DFT results

Calculations on Cs$_{3}$NbO$_{8}$ (space group I$\bar{4}$2m) (on the lattice of Rb3NbO8) with DFT-PBEsol yield a lowest q = 0 optical phonon frequency ν$_{opt}$ (minus sign if imaginary) of 50.04 cm^-1, a direction-averaged optical dielectric constant of 3.312, a polarization-averaged long-wavelength refractive index of 1.820 and a n$_{e}$ − n$_{o}$ of 0.006.
With DFT-PBE, we obtain for BaSb2O6 (space group P-31m) (-1.2% biaxial strain in the (0001) plane) a lowest q = 0 optical phonon frequency ν$_{opt}$ (minus sign if imaginary) of 86.42 cm^-1.
Calculations on ordered Si$_{0.375}$Ge$_{0.625}$ (space group P$\bar{4}$3m) with CHGNet 0.3.0 (machine-learned potential) yield a lowest q = 0 optical phonon frequency ν$_{opt}$ (minus sign if imaginary) of -26.53 cm^-1.
With SevenNet-0 (machine-learned potential), we obtain for Zr$_{3}$Co$_{3}$GeSi$_{2}$ (space group P$\bar{6}$2m) a lowest q = 0 optical phonon frequency ν$_{opt}$ (minus sign if imaginary) of 98.54 cm^-1.
With MACE-MPA-0 (machine-learned potential), we obtain for Li$_{2}$BiNbO$_{6}$ (space group R$\bar{3}$) a lowest q = 0 optical phonon frequency ν$_{opt}$ (minus sign if imaginary) of 118.5 cm^-1.
With MACE-MPA-0 (machine-learned potential), we obtain for Hg$_{3}$S$_{2}$Se (space group P3m1) a lowest q = 0 optical phonon frequency ν$_{opt}$ (minus sign if imaginary) of 20.85 cm^-1.
Calculations on Ga$_{6}$Al$_{2}$N$_{7}$P (space group Cm) with PET-OMat-S (machine-learned potential) yield a lowest q = 0 optical phonon frequency ν$_{opt}$ (minus sign if imaginary) of 76.33 cm^-1.
With PET-OMat-S (machine-learned potential), we obtain for Cu3Au-type Ni$_{3}$In a lowest q = 0 optical phonon frequency ν$_{opt}$ (minus sign if imaginary) of 130.0 cm^-1.
Calculations on S (elemental sulfur) (space group P3$_{1}$21) with DFT (LDA) yield a lowest q = 0 optical phonon frequency ν$_{opt}$ (minus sign if imaginary) of 170.1 cm^-1.
Calculations on ordered Si$_{0.5}$Sn$_{0.5}$ (space group Pmm2) with DFT-PBE yield a lowest q = 0 optical phonon frequency ν$_{opt}$ (minus sign if imaginary) of 43.75 cm^-1.
Calculations on trigonal tellurium with PBEsol+D3 yield a lowest q = 0 optical phonon frequency ν$_{opt}$ (minus sign if imaginary) of 82.57 cm^-1.
With Stillinger-Weber (force field), we obtain for ordered CdS$_{0.75}$Se$_{0.25}$ (space group Pmm2) a lowest q = 0 optical phonon frequency ν$_{opt}$ (minus sign if imaginary) of 86.25 cm^-1.
Calculations on t-zirconium(IV) oxide (-2.4% biaxial strain in the (001) plane) with DFT-PBE yield a lowest q = 0 optical phonon frequency ν$_{opt}$ (minus sign if imaginary) of 115.0 cm^-1.
Calculations on Na$_{2}$SnPbI$_{6}$ (space group P4/mmm) (at 6 GPa) with DFT-PBEsol yield a lowest q = 0 optical phonon frequency ν$_{opt}$ (minus sign if imaginary) of -82.95 cm^-1.
With DFT (r2SCAN), we obtain for MnSe (space group P63/mmc) (remark: not the ground state; doubtful: it relaxed to a cell whose proportions differ from the given one's by over 8%) a lowest q = 0 optical phonon frequency ν$_{opt}$ (minus sign if imaginary) of 95.35 cm^-1.
Calculations on ordered GeSe$_{0.5}$Te$_{0.5}$ (space group P4/mmm) (at 1.5 GPa) with DFT (r2SCAN) yield a lowest q = 0 optical phonon frequency ν$_{opt}$ (minus sign if imaginary) of -120.3 cm^-1.